Computed values

r²SCAN predicts that the (110) HfZr2Mn8Al surface (Cm) has a surface energy of 1.86 J/m^2. r²SCAN gives Hf6Zr3N (P6_3/mcm) a shear modulus of 63 GPa and a Young's modulus of 160 GPa. r2SCAN+rVV10 gives Ba2SrIr (Immm) an average energy of a set of vacancies of 1.58 eV. r2SCAN+rVV10 predicts that the (112) AgCu2AsTe4 surface (I-42m) has a H adsorption energy with the functional used in this calculation of -0.35 eV. r2SCANh predicts that Ag8Rh7AsS16 (Cm) has a mass density of 5.78 g/cm3 and an E_hull (compound itself excluded from the hull) of 31 meV/atom. r²SCAN gives Pd2AuBi (Fm-3m) an average volume per atom of 18.2 A^3/atom. r²SCAN predicts that the (131) CaMg4Zn2 surface (Cmmm) has a r2SCAN molecular adsorption energy of H2 of -0.08 eV. r2SCANh predicts that Ca7Cu16CrS16 (C2/m) has a maximum atomic magnetic moment μ_max of 3.63 Bohr magnetons and a magnetization of 0.07 T. GGA-PBEsol predicts that geikielite (MgTiO3) has a shear modulus of 89 GPa and a Young's modulus of 227 GPa. r2SCAN+rVV10 gives Hg24Cd8BTe32 (Cm) (nonmagnetic calculation) an E_form of -0.20 eV atom⁻¹. r²SCAN gives a neutral Y vacancy defect in Y4Pt3Si (P2_1/m) (at the Y-rich extreme) an E_f of 3.53 eV. GGA-PBEsol predicts that V3Sb4 (C2/m) has a net magnetization of 0.00 μB per atom. a fit to the RPA's screening (on r2SCAN's bands) gives Ag2CdSnTe4 (I-4) a range-separation parameter of 1.13 Å⁻¹. band alignment (HSE06, as a correction to r2SCAN) gives the (001) Hf3GeO8 surface (I-42m) a ΔEc relative to InP (HSE06) of 1.77 eV, a HSE06 hole injection barrier from InP of 3.26 eV and a HSE06 limiting barrier height from InP at the most stable surface of 1.77 eV. r²SCAN predicts that the (010) surface of TiGaSi (Cmcm) has an energy of adsorption of CO (r²SCAN meta-GGA) of -1.63 eV. GGA-PBEsol predicts that a neutral Zn vacancy defect in HfPtZn (Pnma) has a ΔM_tot per vacancy of 0.00 Bohr magnetons.